Simulation summary

formula & symmetry & system & theory & remark & surface energy [J/m²] \\
\hline
Pt$_{3}$Ag$_{2}$ & R$\bar{3}$m, rhombohedral & (10$\bar{1}$1) surface plane, 9.6 Å film & HSE06 & doubtful: it includes the strain energy of another functional's geometry & 1.5 \\
MgHfSn$_{2}$ & R$\bar{3}$m, rhombohedral & (10$\bar{1}$0) surface plane, 5.7 Å film & optB86b-vdW & doubtful: it includes the strain energy of another functional's geometry & 1.0 \\
SrCu2Si2 & I4/mmm & (100) surface, 4.1 Å film & r2SCAN & - & 1.1 \\
BaAgSF & P4/nmm, tetragonal & (100) surface plane, 8.4 Å film & AM05 & doubtful: it includes the strain energy of another functional's geometry & 0.6 \\
CsRbPdSe2 & Imm2 & (100) surface, 3.8 Å film & PBEsol & - & 0.5 \\
NiAu2Sn4 & C2/m & (110) surface, 7.7 Å film & HSE12s & doubtful: it includes the strain energy of another functional's geometry & 0.7 \\
Zr$_{2}$RhAu$_{6}$ & C2/m, monoclinic & (010) surface plane, 5.8 Å film & PBEsol & - & 1.7 \\
Ta5Co & Cmmm & (010) surface, 19.9 Å film & BEEF-vdW & doubtful: it includes the strain energy of another functional's geometry & 2.7 \\